Computed values

the reaction CH3C(CH3)N* → CH3C(CH2)N* + H* on Co(0001) by RPBE//rev-vdW-DF2 (remark: not checked against measurements) -> ΔEr (each adsorbed species calculated separately) 0.24 eV
hydrogen loss from adsorbed Si₃H₈ (Si₃H₈* → SiH₃SiHSiH₃* + H*) on the Si/Ti-terminated C54-TiSi₂(131) slab with bulk axes a < b < c by rev-vdW-DF2 (remark: not checked against measurements) -> ΔEr (each adsorbed species calculated separately) -0.62 eV
amorphous MoO3 with 4.1 OH per nm² (a model of molybdenum's native oxide), reaction O-H* + HfCl4 → O-HfCl3* + HCl at a full inhibitor layer of acetic acid (bound by AcOH + OH* → C2H3O2* + H2O; 4.1 per nm²), less one molecule per cell,, 1.46 nm² cell by HSE06-D3(BJ)//r²SCAN+rVV10 (remark: not checked against measurements; a structure isn't fully relaxed; one patch of a glass that a learned potential made; the reference layer relaxed to a lower form) -> overall reaction energy, separated reactants to separated products -0.88 eV
the reaction CH3C(O)CHC(CH2)O* → CH2C(O)CHC(CH2)O* + H* on Ru(0001) by RPBE//rev-vdW-DF2 (remark: not checked against measurements) -> ΔEr (each adsorbed species calculated separately) -0.47 eV
dissociation of adsorbed MoO₂I into MoOI* and O* on Si-terminated Mo₃Si(110) by r²SCAN+rVV10//rev-vdW-DF2 (remark: this method puts whole depositions too far uphill) -> ΔEr (each adsorbed species calculated separately) 0.27 eV
amorphous SiO₂ with 4.1×10¹⁴ OH/cm², reaction O-[C4H12NSi]* + Hf(OtBu)4 → O-Hf(OtBu)3* + [C4H12NSi]OtBu (Hf(OtBu)4 = tetrakis(tert-butoxo)hafnium) at a full inhibitor layer of bis(dimethylamino)dimethylsilane (bound by SiMe2(NMe2)2 + H* → SiC4H12N* + C2H7N; 2.1 per nm²), less one molecule per cell,, cell footprint 1.45 nm² by ωB97M-V//r²SCAN+rVV10 (remark: not checked against measurements; one patch of a glass that a learned potential made; the reference layer relaxed to a lower form; the slab has a lower form) -> reaction energy before product desorption, relative to the separated reactants -0.57 eV, overall reaction energy, separated reactants to separated products 0.10 eV
BH₂Cl* dissociation to BH₂* + Cl* at the (111) surface of molybdenum by rev-vdW-DF2 (remark: not checked against measurements) -> ΔEr (each adsorbed species calculated separately) -1.14 eV
amorphous Ta2O5 with 4.7 OH per nm², reaction O-H* + HfCl4 → O-HfCl3* + HCl at a full inhibitor layer of butanethiol (bound by BuSH + OH* → C4H9S* + H2O; 3.1 per nm²), 1.27 nm² cell by ωB97M-V//r²SCAN+rVV10 (remark: not checked against measurements; one patch of a glass that a learned potential made; the slab has a lower form) -> overall reaction energy, separated reactants to separated products -0.85 eV
bare (110) face of tungsten, reaction C2H5O* → C2H5* + O* at a full inhibitor layer of ethanol (bound by EtOH → C2H5O* + ½ H2; 6.7 per nm²), cell footprint 1.48 nm² by RPBE//r²SCAN+rVV10 (remark: r2SCAN+rVV10 missed its lab check on layers' densities and losses; the products may lie far above their lowest places) -> E_rxn, adsorbed final state -0.83 eV
Al(CH₃)₂ClF* + RhF₅* -> Rh(CH₃)F₅* + Al(CH₃)ClF* on Al/Rh-terminated RhAl (110) by optB88-vdW//rev-vdW-DF2 (remark: this method puts whole depositions too far uphill) -> ΔEr (each adsorbed species calculated separately) 0.97 eV
β-Si₃N₄(0001) surface with OH and NH densities of 6.0 and 6.0 nm⁻², respectively, reaction O-H* + MoF6 → O-MoF5* + HF, cell footprint 1.50 nm² by optB88-vdW//r²SCAN+rVV10 (remark: not checked against measurements; the slab has a lower form) -> reaction energy before product desorption, relative to the separated reactants -0.42 eV, overall reaction energy, separated reactants to separated products -0.28 eV, desorption energy of the gaseous by-product 0.14 eV
the reaction SiCl2SiCl3* → SiCl3* + SiCl2* on Sc/Si-terminated ScSi(010) (axes c < a < b) by optB88-vdW//rev-vdW-DF2 (remark: not checked against measurements; a bond is so stretched that an adsorbate may be little more than its pieces; the program warned about an electronic state) -> ΔEr (each adsorbed species calculated separately) -1.06 eV
dissociation of adsorbed SiH₃Cl into SiH₃* and Cl* on Si-terminated TaSi₂(10-12) by optB88-vdW//rev-vdW-DF2 (remark: not checked against measurements) -> ΔEr (each adsorbed species calculated separately) -0.60 eV
wurtzite CoO(0001) with 5.7 bridging OH per nm² (a model of native cobalt oxide), reaction O-H* + Ru(EtCp)2 → O-Ru(EtCp)* + EtCpH (Ru(EtCp)2 = bis(ethylcyclopentadienyl)ruthenium), cell footprint 1.40 nm² by rev-vdW-DF2//r²SCAN+rVV10 (remark: not checked against measurements; this method nearly closes the oxide's gap) -> reaction energy before product desorption, relative to the separated reactants 0.21 eV, overall reaction energy, separated reactants to separated products 0.97 eV, desorption energy of the gaseous by-product 0.76 eV
reaction IrCp(CO)2* + H* → Ir(CO)2* + CpH* on Si-terminated IrSi(011) (axes b < a < c) by rev-vdW-DF2 (remark: this method puts whole depositions too far uphill) -> ΔEr (each adsorbed species calculated separately) -1.43 eV
amorphous TiO₂ with 4.1×10¹⁴ OH/cm², reaction [C5H6N]* + Ru(tmm)(CO)3 → [C5H6N]Ru(tmm)(CO)2* + CO (Ru(tmm)(CO)3 = tricarbonyl(trimethylenemethane)ruthenium) at a full inhibitor layer of pyridine (bound by pyridine + H* → C5H6N*; 1.4 per nm²), cell footprint 1.46 nm² by rev-vdW-DF2//r²SCAN+rVV10 (remark: not checked against measurements; a product has no bond to the surface, and might desorb; one patch of a glass that a learned potential made; other bonds change too; the reference layer relaxed to a lower form) -> reaction energy before product desorption, relative to the separated reactants 1.18 eV, overall reaction energy, separated reactants to separated products 1.36 eV
amorphous HfO₂ with 6.7×10¹⁴ OH/cm², reaction O-H* + Ru(PhEt)(Et-chd) → O-Ru(Et-chd)(PhEt·H)* (Ru(PhEt)(Et-chd) = (1-ethyl-1,4-cyclohexadiene)(ethylbenzene)ruthenium), cell footprint 1.19 nm² by optB88-vdW//r²SCAN+rVV10 (remark: not checked against measurements; one patch of a glass that a learned potential made) -> reaction energy from the separated reactants to the adsorbed products, with the surface annealed -0.67 eV
decomposition of adsorbed N(CH₃)₂ to adsorbed CH₃NCH₂ and adsorbed H on the silicon-terminated (10-11) face of hexagonal MoSi₂ by r²SCAN+rVV10//rev-vdW-DF2 (remark: not checked against measurements) -> ΔEr (each adsorbed species calculated separately) -0.21 eV
clean Si(001)-2×1, strained by −1.5% in its plane, reaction As (adatom) + Si (top layer) → As (top layer) + Si (adatom) (an adatom's exchange into the top layer), 2.29 nm² cell by rev-vdW-DF2//r²SCAN+rVV10 (remark: not checked against measurements) -> energy of reaction -0.02 eV, ΔE to the best-site product found -0.36 eV
amorphous SiOCN with 11% H (modelled as Si40O40N18C10H14), reaction Si-C + HF → Si-F + H-C of one molecule with one Si-C bond, at one 1.84 Å bond picked for a low transition state, with the attacked Si bonded to 2 O, 1 N and 1 C, and the leaving C to 4 Si at angles of 96°, 103° and 119° to the bond by r²SCAN on r²SCAN+rVV10 geometries (remark: the same calculation in r2SCAN+rVV10 missed its lab check on reaction energies; the glass is a bond-switching model) -> reaction energy relative to the gas-phase molecule and the pristine glass (negative = exothermic) -1.21 eV
reaction hfac* + HI* → Hhfac* + I* on Ir(111), Hhfac: hexafluoroacetylacetone (enol), hfac: hexafluoroacetylacetonate by r²SCAN+rVV10//rev-vdW-DF2 (remark: not checked against measurements) -> ΔEr (each adsorbed species calculated separately) -1.98 eV
the reaction SiHI3* → SiI3* + H* on Si-terminated TiSi(210) (axes b < c < a) by rev-vdW-DF2 (remark: not checked against measurements; an adsorbate has partly split) -> ΔEr (each adsorbed species calculated separately) -0.20 eV
otherwise Cl-saturated Si(001)(2×1), reaction SiCl2(g) → SiCl2* (addition to dangling bonds; the Si atom bridges the two sites) at the two atoms of one dimer (bare Ge and bare Ge), cell cross-section 2.36 nm² parallel to the surface by r²SCAN+rVV10 (remark: not checked against measurements) -> energy of reaction, from isolated reactants to product -2.28 eV
clean (100)-oriented TiN surface, reaction butanal → C4H7O* + H* (by C-H scission, on the surface's metal atoms), cell footprint 1.16 nm² by rev-vdW-DF2//r²SCAN+rVV10 (remark: not checked against measurements) -> reaction energy before product desorption, relative to the separated reactants -1.03 eV